formula, space group, functional, ΔH_f [eV/atom]
BaLi₄Te₃, #123, r²SCAN+rVV10, -1.39
AlGa₃O₃, #12, DFT (r2SCAN), -1.86
MoS₈Ta₃, #8, rev-vdW-DF2, -1.08
Ag₂O₆SnTi, #2, r²SCAN+rVV10, -1.65
BaTaAg, Pmmn, DFT (r2SCAN), -0.12
Al₂IrMn₃, #38, DFT (r2SCAN), -0.44
BaCr₂O₅Pb, #29, r²SCAN+U, -2.29
Cs10Rb2TiPb5Sn3S4, P21/m, r²SCAN+rVV10, -0.80
CrMoO₃, #13, r²SCAN+U, -2.12
BMoNZr, #63, DFT (r2SCAN), -1.27
CrHfSn₂, #47, DFT (r2SCAN), -0.03
NiO₄Te, #109, r²SCAN+U, -1.19